GGA-PBEsol gives Cu4SnGeS6 (space group P1, no. 1) (1/1 superlattice) a ρ of 4.708 g/cm3, an avg. NN distance rNN of 2.268 Å, a unit-cell parameter a of 6.493 Å, a b-axis lattice constant of 6.500 Å, a lattice parameter c of 6.528 Å and an avg. distance from Sn to its 4 NNs of 2.452 Å.
r2SCAN meta-GGA predicts that Nb3V3Ru2 (space group Amm2, no. 38) (1/1 superlattice) has a ρ of 8.739 g/cm3, an avg. NN distance rNN of 2.680 Å, a unit-cell parameter a of 4.369 Å, a b-axis lattice constant of 6.259 Å, a lattice parameter c of 8.805 Å and an avg. distance from Nb to its 8 NNs of 2.695 Å.
GGA-PBEsol gives ErIrGe3 (space group I4mm) a ρ of 10.20 g/cm3, an avg. NN distance rNN of 2.545 Å, a unit-cell parameter a of 4.337 Å, a lattice parameter c of 9.993 Å and an avg. distance from Ge to its 4 NNs of 2.562 Å.
GGA-PBEsol predicts that CoNiSi2 (space group P21/m) (2 + 2 superlattice) has a ρ of 6.510 g/cm3, an avg. NN distance rNN of 2.319 Å, a unit-cell parameter a of 4.704 Å, a b-axis lattice constant of 2.848 Å, a lattice parameter c of 6.618 Å and a β (conventional cell) of 90.10 deg.
HSE06 hybrid DFT gives SiGeO4 (space group I-4, no. 82) (3/3 superlattice) a ρ of 2.878 g/cm3, an avg. NN distance rNN of 1.661 Å, a unit-cell parameter a of 5.024 Å, a lattice parameter c of 22.59 Å, an avg. distance from Si to its 4 NNs of 1.617 Å and an avg. distance from Ge to its 4 NNs of 1.730 Å.
HSE06 hybrid DFT predicts that Sc2SeSF2 (space group P21/m, no. 11) (4/4 superlattice) has a ρ of 4.593 g/cm3, an avg. NN distance rNN of 2.415 Å, a unit-cell parameter a of 6.710 Å, a b-axis lattice constant of 3.583 Å, a lattice parameter c of 14.38 Å and a β (conventional cell) of 90.04 deg.
HSE06 hybrid DFT predicts that MgZnC (space group P4/nmm, no. 129) (3/3 superlattice) has a ρ of 4.565 g/cm3, an avg. NN distance rNN of 2.286 Å, a unit-cell parameter a of 3.746 Å, a lattice parameter c of 15.82 Å, an avg. distance from Mg to its 4 NNs of 2.302 Å and an avg. distance from Zn to its 4 NNs of 2.279 Å.
r2SCAN meta-GGA gives Y2Ag2SiGe (space group P-6m2, no. 187) (1/1 superlattice) a ρ of 6.513 g/cm3, an avg. NN distance rNN of 2.743 Å, a unit-cell parameter a of 4.395 Å, a lattice parameter c of 7.535 Å, an avg. distance from Si to its 3 NNs of 2.537 Å and an avg. distance from Ge to its 3 NNs of 2.537 Å.